Within r2SCAN, Cu3Hg4Ga intermetallic [P4/mmm] is found to have a net spin moment of 0.00 μB/atom.